Calculated properties

K2Ce2MgSe6 (space group C2/m) by r2SCAN+rVV10 -> volume 30.8 Å³/atom
Mg4Ni3Pd (space group R-3m, No. 166) by r²SCAN -> mean Bader charge (Mg) 1.57 e, mean Bader charge (Ni) -1.45 e, mean Bader charge (Pd) -1.91 e
TaSbO4 (space group Cmc21, No. 36) by r²SCAN -> hole mass (along c) 0.90 m_e, hole mass (along a) 3.3 m_e, hole mass (along b) 7.5 m_e
Sr2Mn(CO3)F5 (space group P21/c) by r2SCAN+U -> site moments (Mn) 3.34 μB
Ca2SnSe4 (space group Cmmm, No. 65) by r2SCAN+rVV10 -> bulk modulus 40 GPa
Sc4FeSe (space group Pnma, No. 62) by r²SCAN -> nearest neighbours (Sc–Fe) 2.63 Å, nearest neighbours (Sc–Se) 2.83 Å
orthorhombic ZWP by r²SCAN -> electrons per atom (filled shells, Zr 4d) 1.7, band centre from the valence band top (filled shells, Zr 4d) -3.63 eV, electrons per atom (filled shells, W 5d) 3.1, band centre from the valence band top (filled shells, W 5d) -4.06 eV, electrons per atom (filled shells, P 3p) 1.0, band centre from the valence band top (filled shells, P 3p) -4.86 eV
TiNb3 (space group P4/mmm, No. 123) by r²SCAN -> width of hyperbolic range 0.00 eV, mean interband ε2 from 800 to 2500 nm 49
Ba3Ge2Si2 (space group C2/m, No. 12) by r²SCAN -> mean Bader charge (Ba) 1.19 e, mean Bader charge (Ge) -1.22 e, mean Bader charge (Si) -0.57 e
Ba6Si2Sb (space group Immm, No. 71) by r²SCAN -> states at Fermi level with spin-orbit coupling 0.33 per eV per atom
Re7B3 (space group P63mc, No. 186) by r²SCAN -> colour CIELAB (L*) 80, colour CIELAB (a*) 1, colour CIELAB (b*) 4, colour CIELAB (C*) 4
Ti6FeCo (space group I4/mmm) by r²SCAN -> volume 15.2 Å³/atom
CuAuSe3 (space group Pnma) by r²SCAN -> energy of formation -0.08 eV/atom
Sc3MoO6 (space group R-3) by r2SCAN+U -> electron density of states mass 3.8 m_e, effective density of conduction states at 300 K 1.8e+20 per cm³, distance to the next conduction band of its spin 0.00 eV, hole density of states mass 22 m_e, effective density of valence states at 300 K 2.6e+21 per cm³, distance to the next valence band of its spin 0.13 eV
Rb2EuBr4 (space group Pbam, No. 55) by r2SCAN+rVV10 -> distance to the next valence band of its spin 0.00 eV
Sr2SBr2 (space group P-3m1, No. 164) by r2SCAN+rVV10 -> nearest neighbours (Sr–Br) 3.02 Å, nearest neighbours (Sr–S) 3.05 Å
Ni9Zn2Sb (space group P4/mmm, No. 123) by r²SCAN -> energy of formation -0.11 eV/atom
Sr2HoPaBi4 (space group P2/m, No. 10) by r2SCAN+rVV10 (remark: 4f levels left out) -> calculated band gap 0.45 eV
La2SnAs4 (space group P-4m2, No. 115) by r2SCAN+rVV10 -> resistivity times mean free path along worst axis 80.6 ×10⁻¹⁶ Ω m²
NbSe2Br2 (space group P-1, No. 2) by r2SCAN+rVV10 shifted to the HSE06 gap -> refractive index at 589 nm (at 15° from c) 2.66, refractive index at 589 nm (at 14° from a) 2.93, refractive index at 589 nm (at 26° from b) 3.00
SnO(SO4) (space group C2/c, No. 15) by r²SCAN -> elastic constant (C44) 17.3 GPa, elastic constant (C55) 74.0 GPa, elastic constant (C66) 24.2 GPa, elastic constant (C15) 16.1 GPa, elastic constant (C25) 22.4 GPa, elastic constant (C35) -30.6 GPa
NaLiZnH4 (space group Cmcm, No. 63) by r²SCAN -> r2SCAN gap without the coupling 4.08 eV
YScMg6 (space group P4/mmm, No. 123) by r²SCAN -> interband ε2 (3 eV) 12, interband ε2 (5 eV) 3.9
BaCu4As3 (space group P4/mmm, No. 123) by r²SCAN -> nearest neighbours (Cu–As) 2.41 Å, nearest neighbours (Ba–As) 3.42 Å